Calculated properties

- amorphous InGaZnO4 of low density (5.24 g/cm³), nearest metal to an H on metal at interstitial H (charge -1): LAK ΔSCF on r2SCAN geometries (remark: not checked against measurements; a learned potential made the glass; some sites aren't minima in HSE06; some sites include a lasting rearrangement of the glass; most sites probably have a lower form) 1σ spread of the Zn 2p core-level binding-energy shift over 12 sites where that atom is Zn 0.34 eV
- interstitial F at the coincidence interface of Si-terminated CoSi2(111) with bcc Ta(110), one solute atom per 1.22 nm², matched at 5:8 surface cells, rotated by 24.7°, Ta strained by 0.5% and -1.5%: PBEsol (remark: not checked against measurements; an idealized interface, with no sites tried inside the Ta) E_seg,min (bulk interstitial reference in CoSi₂, negative = bound) -2.19 eV
- the gas-phase dissociative electron attachment e⁻ + Cu(thd) → Cu + thd⁻, thd: 2,2,6,6-tetramethyl-3,5-heptanedionato: B2GP-PLYP-D3(BJ)//ωB97X-D3(BJ) (remark: not checked against measurements) thermochemical reaction threshold ΔE(0 K) 0.69 eV
- otherwise H-covered Si(001)-2×1, reaction Si2H5* + H* → SiH2* + SiH4(g) (elimination from an adsorbed fragment; the group's SiH3 leaves with the other site's H, and its Si atom bonds to that site) at the two atoms of one dimer (Si-Si2H5 and Si-H), 2.36 nm² cell: r2SCAN+rVV10 zero-point energy correction to the activation energy -0.11 eV, change in the reaction energy on including ZPE, with the products fully separated -0.05 eV
- gas-phase dissociative ionization e⁻ + Fe(OH)(Me-amd) → Fe(Me-amd) + OH⁺ + 2 e⁻, Me-amd: N,N'-dimethylacetamidinato: r2SCAN-D4//ωB97X-D3(BJ) (remark: not checked against measurements; a ground state's spin is unsure) thermochemical reaction threshold ΔE(0 K) 17.65 eV
- quartz (SiO₂) (space group No. 154), F_O, net spin moment: 1 μB for charge 0, 0 μB for charge -1, metastable defect configuration for charge -1: DD-r2SCAN (remark: one charge is never the lowest (negative U); such values missed their lab check) vertical emission energy for radiative capture of an electron by the defect in charge state 0 0.88 eV, optical ionization energy (vertical) for electron detrapping from charge -1 4.26 eV, vertical emission energy for radiative hole capture at charge state -1 6.32 eV, vertical excitation energy from the VBM to the defect level, initial charge state 0 9.70 eV
- orthorhombic NiSi (space group No. 59), lattice parameters a < b < c: r2SCAN + Boltzmann transport with electron-phonon scattering (remark: this method missed its lab check on Hall coefficients for a constant mean free path) ordinary Hall coefficient R0 at 295 K in a weak field parallel to a (negative for electron-like carriers) 1.41 ×10⁻¹⁰ m³/C, low-field ordinary Hall constant at 295 K for a field applied along the b direction (positive if hole-like) -1.71 ×10⁻¹⁰ m³/C, 295 K low-field ordinary Hall coefficient (B along c, electrons negative, holes positive) 1.65 ×10⁻¹⁰ m³/C, directional mean of the ordinary Hall coefficient for ωcτ ≪ 1 at 295 K (RH < 0 for electrons) 0.449 ×10⁻¹⁰ m³/C, phonon-limited μH at 295 K (from directional averages) 4.9 cm²/(V s)
- amorphous In-Ga-Zn oxide (In:Ga:Zn = 1:1:2), O atom (bonded to 3 In and 1 Zn; 3.75 Å from the defect) at an O vacancy (charge 0; the missing O was bonded to 1 In and 2 Zn; nearest metals In at 1.8 Å, Zn at 1.8 Å, Zn at 2.2 Å, Zn at 2.8 Å and In at 3.4 Å): r2SCAN (remark: such values missed their lab check; a learned potential made the glass) nuclear quadrupole coupling constant C_Q of ¹⁷O -2.19 MHz, ηQ 0.89
- the reaction Ru(acac)2(CO)2* → Ru(acac)(CO)2* + acac* on Ru(0001) precovered with 7.5 H per nm², 1.59 nm² cell, acac: acetylacetonate: optB88-vdW//rev-vdW-DF2 (remark: the same calculation in rev-vdW-DF2 missed its lab check on clean surfaces' barriers; the saddle is mainly another motion than the bond's breaking; the clean surface's value is doubtful) change in apparent activation energy relative to the clean surface, both measured from the gas phase 0.31 eV
- the gas-phase reaction WOBr4 → WBr4 + O: CCSD(T)//PBE0-D3(BJ) (remark: not checked against measurements) bond dissociation enthalpy at 298 K 573.5 kJ mol⁻¹
- Ta(NH₂)Cl* dissociation to Ta(NH)Cl* + H* over ε-TaN(10-11) with N termination: harmonic transition-state theory on rev-vdW-DF2 (remark: this method missed its lab check on barriers) decadic logarithm of the forward rate coefficient in s⁻¹ at 200 °C 5.7, decadic logarithm of the forward rate coefficient in s⁻¹ at 300 °C 7.0, decadic logarithm of the forward rate coefficient in s⁻¹ at 400 °C 7.9, log10 kb (s⁻¹ per site, unit coverages) at 300 °C -2.5
- w-AlN:Lu with Lu at 8.33% of cation sites, (0001)-oriented film at -3% epitaxial strain, biaxial, one Al₄₄Lu₄N₄₈ special quasirandom structure, uniform switching through the hexagonal layered (h-BN-type) phase: LDA (remark: the same calculation in r2SCAN+rVV10 missed its lab check; real films switch at far lower fields) intrinsic coercive field for forward switching, from the steepest slope of the energy path 49.2 MV/cm, ideal coercive field from the steepest point of the switching energy profile, backward 49.2 MV/cm